Simulation summary

- near-interfacial oxygen vacancy in the SiO2/Si(001) system, 0.2 Å into the Si from interface 2, at a site bonded to 2 Si: HISS (remark: one site in one model; the same calculation in HSE06 missed its lab check) effective Hubbard correlation energy U of the defect at charge +1 -0.84 eV
- amorphous InZnO_x (In/Zn = 1/1), O atom (bonded to 2 In and 2 Zn at 2.02 to 2.34 Å), defect-free, quenched sample 3: HSE06 on r2SCAN geometries (remark: such values missed their lab check; a learned potential made the glass) C_Q (e²qQ/h) of ¹⁷O -2.79 MHz
- thermal ALD of NiAl on Al/Ni-terminated NiAl(110) from Ni(CH2CHCH2)2, then AlI3, then H2, doses: 10 Pa for 2 s then 100 Pa for 10 s then 100 Pa for 10 s, with 5 s purges: a mean-field microkinetic model on optB88-vdW//rev-vdW-DF2 (worse than guessing on published processes) (remark: this model missed its lab check; growth from the precursor alone may be false; the model has no sink for the precursor's carbon, so any that stays limits growth; self-limited growth, off the film's composition, with solid C favoured; the precursor alone deposits more if its residues can form a compound) net per-cycle Al growth at 300 °C 1.1 atoms/nm², net per-cycle Ni growth at 300 °C 3.1 atoms/nm²
- amorphous GaZnO_x (Ga/Zn = 1/5), Zn atom (neighbours O at 1.94, 1.97, 1.99 and 2.16 Å; H at 1.77 Å; nearest metal Zn at 2.69 Å; 1.77 Å from the defect) at interstitial H (charge 0; as H on metal; nearest metals Zn at 1.8 Å, Zn at 1.8 Å, Zn at 2.6 Å, Zn at 2.7 Å and Zn at 3.1 Å): r2SCAN (remark: a learned potential made the glass; the structure isn't a minimum in HSE06; this form is never the stable one in HSE06) atomic s spin population ρs in the PAW sphere -0.012 electrons, atomic p spin population (PAW sphere) -0.003 electrons, d contribution to the atomic spin moment inside the PAW sphere 0.072 electrons
- H_i in a-In-Ga-Zn-O (In:Ga:Zn = 1:3:2), charge -1, with H bonded to Ga at 1.56 Å, Zn at 2.00 Å, and 2.44 Å from the nearest O: r2SCAN (remark: a learned potential made the glass; this method's wavenumbers just missed their lab check) frequency of the highest harmonic H mode 1916 cm-1, H Bader charge -0.42 e
- Si(110), with one H on each top Si atom, etch step (*Si)(*SiH)2SiCl + H2O(g) → (*Si)(*SiH)SiCl(OH) + *SiH2 (H2O breaking the Si-Si chain bond), 1.25 nm² cell: r2SCAN+rVV10 (remark: not checked against measurements) adsorption energy of the pre-reaction complex (negative if exothermic) -0.19 eV, E_rxn (product minus isolated reactants) 0.54 eV
- the gas-phase reaction MgBr2 → MgBr + Br: r2SCAN-D4//PBE0-D3(BJ) (remark: not checked against measurements) bond dissociation enthalpy at 298 K 395.3 kJ/mol
- adlayer of atomic Si on Si-terminated TiSi(210) (axes b < c < a), 0.97 nm² cell: optB88-vdW//rev-vdW-DF2 (remark: not checked against measurements) ΔEf per adsorbate at 1.0 nm^-2 vs. SiH4(g) and H2(g), mean 0.14 eV, ΔEf per adsorbate at 14.4 nm^-2 vs. SiH4(g) and H2(g), mean -0.17 eV, ΔEf per adsorbate at 15.4 nm^-2 vs. SiH4(g) and H2(g), mean -0.12 eV, ΔEf per adsorbate at 16.4 nm^-2 vs. SiH4(g) and H2(g), mean -0.06 eV
- free-standing 2H-MoS2 monolayer with Re at the Mo site: HSE06 favoured charge state q for EF in the middle of the gap 1 e, most positive thermodynamically stable charge 1 e, minimum stable defect charge q_min 0.00 e
- single Ti adatom on freestanding graphene with one C vacancy, lattice expanded 4% in both in-plane directions: RPBE on r2SCAN+rVV10 geometries (remark: the same calculation in r2SCAN+rVV10 missed its lab check; the saddle is unconfirmed) ETS − E_free atom for penetration through the sheet -5.47 eV, saddle-point energy for permeation through the sheet, relative to an adatom on the pristine sheet -3.88 eV
- ferroelectric lithium metaniobate, substitutional Ru impurity at the Nb site (Ru_Nb): r2SCAN with HSE06 band edges (remark: less sure for a partly filled d or f shell; the host's gap is unsure) charge-state transition level (-2/-3) referenced to the VBM 3.91 eV, charge-state transition level (-2/-3) under the CBM 1.12 eV
- amorphous indium gallium zinc oxide with an atomic ratio of In:Ga:Zn = 4:2:3, O atom (neighbours Zn at 1.97 Å (which has 4 O), Zn at 1.99 Å (4 O), In at 2.16 Å (6 O), In at 2.24 Å (6 O); H at 2.16 Å; 2.16 Å from the defect) at interstitial H (charge 0; as H on metal; nearest metals Zn at 1.8 Å, Ga at 2.6 Å, Zn at 2.8 Å, In at 2.8 Å and In at 3.1 Å): LAK on r2SCAN geometries (remark: a learned potential made the glass; the structure isn't a minimum in HSE06; this form is never the stable one in HSE06) atomic s spin population ρs in the PAW sphere 0.009 electrons, atomic p spin population (PAW sphere) 0.143 electrons